First-principles data

With HSE06, we obtain for Sb in place of Si at the interface of MoSi2(001) on Si(110) (1.59×10¹⁴ per cm²) (remark: the contact is strongly strained; the reference site may not be converged; an idealized interface; the same calculation in r2SCAN failed its lab check) a segregation energy (from the interior of Si) of -1.10 eV, a segregation energy (from the interior of MoSi2) of -1.75 eV and a partition energy (inside MoSi2 less inside Si) of 0.65 eV.

Calculations on an interfacial Be_Ge or Be_Si defect in the Si0.75Ge0.25/Si(001) heterostructure (sheet concentration of 1.69×10¹⁴ atoms/cm²) with r2SCAN (remark: the alloy is an ordered stand-in) yield a segregation energy (from the interior of Si) of -0.29 eV, a segregation energy (from the interior of Si0.75Ge0.25) of 0.05 eV and a partition energy (inside Si0.75Ge0.25 less inside Si) of -0.33 eV.

Calculations on As in place of Si at the interface of MoSi2(001) on Si(110) (1.59×10¹⁴ per cm²) with r2SCAN (remark: a nearly equal site gives another shift; the contact is strongly strained; the reference site may not be converged; an idealized interface; this method failed its lab check) yield a segregation energy (from the interior of Si) of -0.70 eV, a segregation energy (from the interior of MoSi2) of -0.97 eV and a partition energy (inside MoSi2 less inside Si) of 0.27 eV.

With r2SCAN, we obtain for interfacial Mg occupying the Ga site at the Ag(110)/GaAs(110) contact (sheet concentration of 0.73×10¹⁴ atoms/cm²) (remark: the reference site may not be converged; an idealized interface; this method failed its lab check on Si and Ge) a segregation energy (from the interior of GaAs) of -0.61 eV.

With r2SCAN, we obtain for Bi_Si at the CoSi2/Si(001) interface with 0.5 ML Co (sheet concentration of 0.84×10¹⁴ atoms/cm²) (remark: the contact is strongly strained; the reference site may not be converged; an idealized interface; this method failed its lab check) a segregation energy (from the interior of Si) of -0.96 eV and a segregation energy (from the interior of CoSi2) of -2.37 eV.

With r2SCAN, we obtain for B in place of Si at the interface of PdSi(001) on Si(111) (0.65×10¹⁴ per cm²) (remark: an idealized interface; this method failed its lab check) a segregation energy (from the interior of Si) of -0.45 eV and a segregation energy (from the interior of PdSi) of -1.14 eV.

With HSE06, we obtain for NiSi0.5Ge0.5(010)//Si0.5Ge0.5(001) interface, N on Ge/Si site (sheet concentration of 1.62×10¹⁴ atoms/cm²) (remark: another sort of site lies lower; a lone dopant may differ; an idealized interface; the same calculation in r2SCAN failed its lab check) a segregation energy (from the interior of Si0.5Ge0.5) of -1.81 eV, a segregation energy (from the interior of NiSi0.5Ge0.5) of -3.03 eV, a partition energy (inside NiSi0.5Ge0.5 less inside Si0.5Ge0.5) of 1.22 eV and a shift of the electron barrier (doped less clean) of -0.03 eV.

Calculations on Cl as an interstitial at the interface of TiGe2(010) on Ge(001) (1.24×10¹⁴ per cm²) with r2SCAN (remark: another sort of site lies lower; the contact is strongly strained; an idealized interface; this method failed its lab check) yield a segregation energy (from the interior of Ge) of -3.16 eV, a segregation energy (from the interior of TiGe2) of -3.71 eV and a partition energy (inside TiGe2 less inside Ge) of 0.55 eV.

With r2SCAN, we obtain for Si(001)/NiSi(001) heterointerface with Al atoms occupying Si sites (sheet concentration of 0.56×10¹⁴ atoms/cm²) (remark: the contact is strongly strained; an idealized interface; this method failed its lab check) a segregation energy (from the interior of Si) of -1.49 eV and a segregation energy (from the interior of NiSi) of -0.11 eV.

Calculations on S replacing N at the interface between AlN and the GaN(0001) substrate (sheet concentration of 2.85×10¹⁴ atoms/cm²) with HSE06 yield a segregation energy (from the interior of GaN) of 0.00 eV, a segregation energy (from the interior of AlN) of -0.56 eV and a partition energy (inside AlN less inside GaN) of 0.56 eV.

With HSE06, we obtain for F as an interstitial at the interface of AlAs on GaAs(001) (1.56×10¹⁴ per cm²) a segregation energy (from the interior of GaAs) of -0.82 eV, a segregation energy (from the interior of AlAs) of -0.11 eV and a partition energy (inside AlAs less inside GaAs) of -0.71 eV.

Calculations on Pt in place of Ti at the interface of Ti5Si3(0001) on Si(111) (1.95×10¹⁴ per cm²) with HSE06 (remark: another sort of site lies lower; the contact is strongly strained; a lone dopant may differ; an idealized interface; the same calculation in r2SCAN failed its lab check) yield a segregation energy (from the interior of Ti5Si3) of -1.19 eV.

With HSE06, we obtain for Al_Si at the graded SiO2/Si(111) interface (sheet concentration of 1.95×10¹⁴ atoms/cm²) (remark: a nearly equal site gives another shift; a lone dopant may differ; an idealized interface; this method failed its lab check) a segregation energy (from the interior of Si) of -1.01 eV and a potential step from the dopant (rise of SiO2's bands against Si's) of 0.44 eV.

Calculations on B in place of Ga or In at the interface of In0.25Ga0.75As on GaAs(001) (1.56×10¹⁴ per cm²) with HSE06 yield a segregation energy (from the interior of GaAs) of -0.08 eV, a segregation energy (from the interior of In0.25Ga0.75As) of 0.03 eV, a partition energy (inside In0.25Ga0.75As less inside GaAs) of -0.11 eV and a shift of the band offsets (In0.25Ga0.75As less GaAs) of 0.00 eV.

Calculations on B in place of Ga or In at the interface of In0.5Ga0.5As on InP(001) (1.43×10¹⁴ per cm²) with HSE06 yield a segregation energy (from the interior of InP) of -0.11 eV, a segregation energy (from the interior of In0.5Ga0.5As) of -0.13 eV, a partition energy (inside In0.5Ga0.5As less inside InP) of 0.02 eV and a shift of the band offsets (In0.5Ga0.5As less InP) of 0.00 eV.

With r2SCAN, we obtain for TiSi(010)/Si(110) interface with Sb substituted for Si (sheet concentration of 0.8×10¹⁴ atoms/cm²) (remark: the contact is strongly strained; an idealized interface; this method failed its lab check) a segregation energy (from the interior of Si) of -1.31 eV and a segregation energy (from the interior of TiSi) of -2.28 eV.

With r2SCAN, we obtain for Ga- or In-site Be at the In0.25Ga0.75N-on-GaN(0001) interface (sheet concentration of 0.95×10¹⁴ atoms/cm²) a segregation energy (from the interior of GaN) of -0.20 eV and a segregation energy (from the interior of In0.25Ga0.75N) of 0.14 eV.

With HSE06, we obtain for Zn in place of In at the interface of TiN(001) on InP(001) (1.43×10¹⁴ per cm²) (remark: a nearly equal site gives another shift; the reference site may not be converged; an idealized interface; the same calculation in r2SCAN failed its lab check on Si and Ge) a segregation energy (from the interior of InP) of -0.73 eV.

Calculations on Al-for-Si substitution at the interface of an Ti(0001) film on 4H-SiC(0001) (sheet concentration of 0.76×10¹⁴ atoms/cm²) with r2SCAN (remark: the reference site may not be converged; an idealized interface; this method failed its lab check on Si and Ge) yield a segregation energy (from the interior of 4H-SiC) of -0.47 eV.

With HSE06, we obtain for Sb in place of Ge at the interface of GeO2 on Ge(111) (1.79×10¹⁴ per cm²) (remark: another sort of site lies lower; an idealized interface; this method failed its lab check) a segregation energy (from the interior of Ge) of -0.08 eV.

Calculations on Ga in place of Si at the interface of C49-TiSi2(010) on Si(001) (1.69×10¹⁴ per cm²) with HSE06 (remark: a nearly equal site gives another shift; the contact is strongly strained; an idealized interface; the same calculation in r2SCAN failed its lab check) yield a segregation energy (from the interior of Si) of -1.17 eV, a segregation energy (from the interior of C49-TiSi2) of -0.42 eV and a partition energy (inside C49-TiSi2 less inside Si) of -0.75 eV.

With HSE06, we obtain for As- or P-site O at the In0.5Al0.5As-on-InP(001) interface (sheet concentration of 1.43×10¹⁴ atoms/cm²) a segregation energy (from the interior of InP) of -0.33 eV, a segregation energy (from the interior of In0.5Al0.5As) of 0.50 eV and a partition energy (inside In0.5Al0.5As less inside InP) of -0.83 eV.

Calculations on O as an interstitial at the interface of ZrSi2(010) on Si(001) (0.42×10¹⁴ per cm²) with r2SCAN (remark: the contact is strongly strained; an idealized interface; this method failed its lab check) yield a segregation energy (from the interior of Si) of -0.18 eV and a segregation energy (from the interior of ZrSi2) of -0.92 eV.

With r2SCAN, we obtain for an interfacial Mg_Ge or Mg_Si defect in the Si0.75Ge0.25/Si(001) heterostructure (sheet concentration of 1.69×10¹⁴ atoms/cm²) (remark: the alloy is an ordered stand-in) a segregation energy (from the interior of Si) of -0.25 eV, a segregation energy (from the interior of Si0.75Ge0.25) of 0.06 eV and a partition energy (inside Si0.75Ge0.25 less inside Si) of -0.31 eV.